Simulation summary

* oxygen vacancy in amorphous In–Zn–O (In:Zn = 1:3): DD-PBE0 (remark: a learned potential made the glass; not checked against measurements; leaves out sites that trap nothing; some of its traps are shallow in r2SCAN, and may ionise in a larger cell) standard deviation over sites of the transition level (+2/0) 0.30 eV, standard deviation over sites of the transition level (+2/0, after any downhill hop at each charge) 0.28 eV, standard deviation over sites of the transition level (+2/0, with both charges kept at one site) 0.22 eV
* V_O defect in amorphous In-Ga-Zn oxide, In/Ga/Zn = 1/1/4: DD-PBE0 (remark: a learned potential made the glass; not checked against measurements; some of its traps are shallow in r2SCAN, and may ionise in a larger cell) standard deviation over sites of the transition level (+2/0) 0.37 eV, standard deviation over sites of the transition level (+2/0, after any downhill hop at each charge) 0.33 eV, standard deviation over sites of the transition level (+2/0, with both charges kept at one site) 0.24 eV
* V_O filled by two H in amorphous In-Ga-Zn-O, In:Ga:Zn = 1:1:2: HSE (remark: a learned potential made the glass; not checked against measurements; the RPA puts such levels lower in energy) standard deviation over sites of the transition level (+2/0) 0.22 eV, standard deviation over sites of the transition level (+2/0, after any downhill hop at each charge) 0.26 eV
* oxygen vacancy in amorphous In–Ga–O (In:Ga = 1:2): HSE (remark: a learned potential made the glass; not checked against measurements; the RPA puts such levels lower in energy; some of its traps are shallow in r2SCAN, and may ionise in a larger cell) standard deviation over sites of the transition level (+2/0) 0.48 eV, standard deviation over sites of the transition level (+2/0, after any downhill hop at each charge) 0.40 eV, standard deviation over sites of the transition level (+2/0, with both charges kept at one site) 0.41 eV
* H-occupied O vacancy in amorphous In-Ga oxide with In:Ga = 1:1: HSE06 (relaxed in HSE06) (remark: a learned potential made the glass; not checked against measurements; the RPA puts such levels lower in energy; some of its traps are shallow in r2SCAN, and may ionise in a larger cell) standard deviation over sites of the transition level (+1/-1) 0.32 eV, standard deviation over sites of the transition level (+1/-1, after any downhill hop at each charge) 0.28 eV
* an O vacancy holding two H in amorphous In-Zn oxide (In:Zn = 1:1): r²SCAN (remark: a learned potential made the glass; not checked against measurements; the RPA puts such levels lower in energy) standard deviation over sites of the transition level (+2/0) 0.28 eV, standard deviation over sites of the transition level (+2/0, after any downhill hop at each charge) 0.30 eV
* V_O defect in amorphous In₂O₃: r²SCAN (remark: a learned potential made the glass; not checked against measurements; the RPA puts such levels lower in energy; leaves out sites that trap nothing; some of its traps are shallow in r2SCAN, and may ionise in a larger cell) standard deviation over sites of the transition level (+2/0) 0.31 eV, standard deviation over sites of the transition level (+2/0, after any downhill hop at each charge) 0.22 eV, standard deviation over sites of the transition level (+2/0, with both charges kept at one site) 0.30 eV
* an O vacancy in amorphous In-Ga-Zn oxide (In:Ga:Zn = 2:1:3): HSE (remark: a learned potential made the glass; not checked against measurements; the RPA puts such levels lower in energy; leaves out sites that trap nothing; some of its traps are shallow in r2SCAN, and may ionise in a larger cell) standard deviation over sites of the transition level (+2/0) 0.37 eV, standard deviation over sites of the transition level (+2/0, after any downhill hop at each charge) 0.30 eV, standard deviation over sites of the transition level (+2/0, with both charges kept at one site) 0.30 eV